Calculated properties

According to HSE06 on r²SCAN geometries, the O atom (of those within 4 Å) whose 1s level changes most at an O vacancy holding one H (charge -1; with two electrons trapped on metals) in amorphous InGaO_x (In/Ga = 1/1) (remark: such values missed their lab check; a learned potential made the glass; some sites may ionize in a larger cell; most sites are probably less stable than at charge +1) has a size of the quadrupole coupling C_Q of ¹⁷O (mean over 10 sites) of 3.68 MHz, a size of the quadrupole coupling C_Q of ¹⁷O (lowest of 10 sites) of 1.66 MHz, a size of the quadrupole coupling C_Q of ¹⁷O (highest of 10 sites) of 5.97 MHz and a scatter (1σ) of the size of the quadrupole coupling C_Q of ¹⁷O (over 10 sites) of 1.72 MHz.
According to HSE06 on r²SCAN geometries, the O atom (of those within 4 Å) whose 1s level changes most at interstitial H (charge -1) in amorphous InGaZnO4 of low density (5.24 g/cm³) (remark: such values missed their lab check; a learned potential made the glass; some sites aren't minima in HSE06; some sites include a lasting rearrangement of the glass; most sites probably have a lower form) has a size of the quadrupole coupling C_Q of ¹⁷O (mean over 32 sites) of 4.14 MHz, a size of the quadrupole coupling C_Q of ¹⁷O (lowest of 32 sites) of 1.40 MHz, a size of the quadrupole coupling C_Q of ¹⁷O (highest of 32 sites) of 5.86 MHz, a scatter (1σ) of the size of the quadrupole coupling C_Q of ¹⁷O (over 32 sites) of 1.11 MHz, a size of the quadrupole coupling C_Q of ¹⁷O (mean over the 4 sites where it's bonded to 2 Ga and 1 Zn) of 5.16 MHz and a size of the quadrupole coupling C_Q of ¹⁷O (mean over the 4 sites where it's bonded to 1 Ga and 2 Zn) of 4.14 MHz.
According to HSE06 on r²SCAN geometries, the O atom (of those within 4 Å) whose 1s level changes most at an O vacancy (charge +2) in amorphous indium gallium zinc oxide with an atomic ratio of In:Ga:Zn = 2:1:1 (remark: such values missed their lab check; a learned potential made the glass; some sites aren't minima in HSE06; some sites include a lasting rearrangement of the glass) has a size of the quadrupole coupling C_Q of ¹⁷O (mean over the 3 sites where it's bonded to 2 In and 2 Zn) of 2.98 MHz and a size of the quadrupole coupling C_Q of ¹⁷O (mean over the 5 sites where it's bonded to 1 In, 1 Ga and 1 Zn) of 4.65 MHz.
At the HSE06 on r²SCAN geometries level, a hydroxyl's O at interstitial H (charge -1; with two electrons trapped on metals) in amorphous indium gallium zinc oxide with an atomic ratio of In:Ga:Zn = 10:1:1 (remark: such values missed their lab check; a learned potential made the glass; most sites may ionize in a larger cell; some sites aren't minima in HSE06; most sites include a lasting rearrangement of the glass; most sites are probably less stable than at charge +1) shows a size of the quadrupole coupling C_Q of ¹⁷O (mean over 17 sites) of 5.87 MHz, a size of the quadrupole coupling C_Q of ¹⁷O (lowest of 17 sites) of 4.71 MHz, a size of the quadrupole coupling C_Q of ¹⁷O (highest of 17 sites) of 7.07 MHz, a scatter (1σ) of the size of the quadrupole coupling C_Q of ¹⁷O (over 17 sites) of 0.73 MHz, a size of the quadrupole coupling C_Q of ¹⁷O (mean over the 4 sites where it's bonded to 2 In) of 6.17 MHz and a size of the quadrupole coupling C_Q of ¹⁷O (mean over the 3 sites where it's bonded to 2 In and 1 Zn) of 5.51 MHz.
At the HSE06 on r²SCAN geometries level, the O atom (of those within 4 Å) whose 1s level changes most at an O vacancy holding one H (charge -1; with two electrons trapped on metals) in amorphous GaZnO_x (Ga/Zn = 1/1) (remark: such values missed their lab check; a learned potential made the glass; most sites are probably less stable than at charge +1) shows a size of the quadrupole coupling C_Q of ¹⁷O (mean over 6 sites) of 4.42 MHz, a size of the quadrupole coupling C_Q of ¹⁷O (lowest of 6 sites) of 1.81 MHz, a size of the quadrupole coupling C_Q of ¹⁷O (highest of 6 sites) of 5.42 MHz and a scatter (1σ) of the size of the quadrupole coupling C_Q of ¹⁷O (over 6 sites) of 1.34 MHz.
According to LAK on r²SCAN geometries, the O atom (of those within 4 Å) whose 1s level changes most at an O vacancy holding two H (charge 0) in amorphous InZnO_x (In/Zn = 1/1) (remark: such values missed their lab check; a learned potential made the glass; some sites include a lasting rearrangement of the glass) has a size of the quadrupole coupling C_Q of ¹⁷O (mean over 4 sites) of 2.36 MHz, a size of the quadrupole coupling C_Q of ¹⁷O (lowest of 4 sites) of 1.80 MHz, a size of the quadrupole coupling C_Q of ¹⁷O (highest of 4 sites) of 3.56 MHz and a scatter (1σ) of the size of the quadrupole coupling C_Q of ¹⁷O (over 4 sites) of 0.81 MHz.
According to r²SCAN, the O atom (of those within 4 Å) whose 1s level changes most at an O vacancy holding one H (charge +1) in amorphous indium gallium zinc oxide with an atomic ratio of In:Ga:Zn = 3:2:1 (remark: such values missed their lab check; a learned potential made the glass; some sites include a lasting rearrangement of the glass) has a size of the quadrupole coupling C_Q of ¹⁷O (mean over 6 sites) of 3.92 MHz, a size of the quadrupole coupling C_Q of ¹⁷O (lowest of 6 sites) of 0.93 MHz, a size of the quadrupole coupling C_Q of ¹⁷O (highest of 6 sites) of 5.80 MHz and a scatter (1σ) of the size of the quadrupole coupling C_Q of ¹⁷O (over 6 sites) of 2.11 MHz.